Computed values

compound, symmetry, case, theory, remark, surface energy [J/m2]
Ag₃CdO₄ (221), Pm3̄n, -, r²SCAN, perhaps lowered by a distortion, 0.76
ZnBeScAlO₅ (101), Pbam, -, r²SCAN, -, 1.28
Na₅TaWSe₈ (110), P4̄, -, r2SCAN+rVV10, -, 0.28
LuNi3Cu2, R3m, "(21-31) surface, no spin", r²SCAN, -, 2.12
Ru4Pt2Ga7, I4/mmm, (110) surface, r²SCAN, -, 1.39
Ca₂PtSi₃ (0001), P6/mmm, -, r²SCAN, -, 1.25
Bi2SeS2, C2/m, (40-1) surface, r2SCAN+D4, perhaps lowered by a distortion, 0.22
CsRb₃Cd₄Cl₁₂ (110), Im3̄, -, r2SCAN+rVV10, -, 0.35
ZrNbGaGe3, C2, (130) surface, r²SCAN, -, 1.48
CdPtO₂(OH)₂ (100), C2/m, -, r²SCAN, -, 0.40
Co₃AlSi₅ (010), Imm2, non-spin-polarized, r²SCAN, -, 1.91
OsAs₄ (111), P2₁/c, -, r2SCAN+rVV10, -, 1.11